- Mg3ZnGe8O20 (space group Pm): r2SCAN hole mass (harmonic mean over directions) 2.063 m_e, median energy of the optical transitions 11.03 eV
- monoclinic FeCoPd4Ni10 (space group C2/m, monoclinic), uniaxially strained by +0.5% along [010]: PBEsol lattice constant a 5.517 Å, lattice constant b 15.07 Å, lattice constant c 5.094 Å, density 9.952 g/cm³, mean distance to the nearest neighbour 2.458 Å, shortest distance from Ni to its first shell of neighbours 2.427 Å
- NbAs (space group I41md), -0.75% uniaxial strain along [110]: r2SCAN energy relative to the unstrained cell 1.085 meV/atom, uniaxial stress, positive in tension -2.611 GPa
- orthorhombic Al4N2AsSb (space group Pmm2, orthorhombic): r2SCAN-L density of states within about 0.2 eV of the Fermi level 0.209 states/eV per atom